Calculated properties

CaAuAl (space group P4/nmm) / DFT-HSE06 (remark: doubtful: it includes the strain energy of another functional's geometry) / energy of formation -0.65 eV/atom
BeZn2S3 (space group Imm2) / PET-OMAD-S+D3(BJ) (machine-learned potential) / energy of formation -0.97 eV/atom
RbKCaH4 (space group I4mm) / DFT-r2SCAN / energy of formation -0.43 eV/atom
BeCdSn2P4 (space group I-4) / MS2 / energy of formation -0.16 eV/atom
Hg2Zn3SeS2Te2 (space group Cm) / DFT-r2SCAN / energy of formation -0.51 eV/atom
AgSn2Bi (space group Cmcm) / PET-OMat-S (machine-learned potential) / energy of formation 0.05 eV/atom
La8Ir3 (space group R-3) / DFT-PBEsol / energy of formation -0.37 eV/atom
Ti2Ta2Ru3Cu (space group R3m) / vdW-DF2 (remark: doubtful: it includes the strain energy of another functional's geometry) / energy of formation -0.33 eV/atom
ZrPdGe (space group P21/m) / DFT-PBEsol / energy of formation -0.98 eV/atom
Sc2Pt10SbAs (space group I4/mmm) / MS2 (remark: doubtful: it includes the strain energy of another functional's geometry) / energy of formation -0.75 eV/atom
Ba2Ca2SbBiS (space group I4mm) / DFT (LDA) / energy of formation -1.43 eV/atom
Ba2Au5SbAs2 (space group P-4m2) / DFT-r2SCAN / energy of formation -0.52 eV/atom
CaHfO3 (space group R-3) / OFR2 (remark: doubtful: it includes the strain energy of another functional's geometry) / energy of formation -3.48 eV/atom; vs lab value: CaHfO3 (Pnma): formation enthalpy = -433 kcal/mol (298 K)
Mg2Zn3CdSe4Te2 (space group Cm) / DFT-PBEsol / energy of formation -0.72 eV/atom
Sr2InGaO5 (space group Ima2) / MACE-MPA-0 (machine-learned potential) / energy of formation -2.40 eV/atom
Ba3In2Ge4 (space group C2/m) / r2SCAN+SOC / energy of formation -0.61 eV/atom
Zr2ZnO (space group Cmcm) / optPBE-vdW / energy of formation -1.47 eV/atom
BeCdZnTe3 (space group P3m1) / WC (remark: doubtful: it includes the strain energy of another functional's geometry) / energy of formation -0.32 eV/atom
Sr2CaSe3 (space group Cmcm) / DFT (LDA) (remark: doubtful: it includes the strain energy of another functional's geometry) / energy of formation -1.97 eV/atom
LaTiAlGe2 (space group I-4m2) / PET-OMat-S (machine-learned potential) / energy of formation -0.62 eV/atom
TiAuAl2 (space group P4/mmm) / rev-vdW-DF2 (remark: doubtful: it includes the strain energy of another functional's geometry) / energy of formation -0.54 eV/atom
In3GaAl2AsP5 (space group Cm) / DFT (LDA) (remark: doubtful: it includes the strain energy of another functional's geometry) / energy of formation -0.35 eV/atom
SrPtAl2 (space group R-3m) / PET-OMat-S (machine-learned potential) / energy of formation -0.73 eV/atom
TaNi5 (space group C2/m) / DFT-HSE06 (remark: doubtful: it includes the strain energy of another functional's geometry) / energy of formation -0.12 eV/atom
YRuIrSi2 (space group I-4m2) / r2SCAN+SOC / energy of formation -1.11 eV/atom
AgIn12Bi6 (space group R-3) / DFT-PBEsol / energy of formation 0.06 eV/atom
CdSnAsSb (space group I212121) / PET-OMAD-S+D3(BJ) (machine-learned potential) / energy of formation 0.04 eV/atom
Sn2PbSi3C4Ge2 (space group P1) / MS2 (remark: doubtful: it includes the strain energy of another functional's geometry) / energy of formation 0.64 eV/atom
Sc2SeS (space group P63/mmc) / DFT-r2SCAN / energy of formation -2.05 eV/atom
Ca3Ni7Ge2 (space group R-3m) / MACE-MPA-0 (machine-learned potential) / energy of formation -0.33 eV/atom
ScTa2Ru (space group Immm) / DFT-r2SCAN / energy of formation -0.28 eV/atom
Hf5ZrCoIn2 (space group Amm2) / DFT-PBEsol / energy of formation -0.25 eV/atom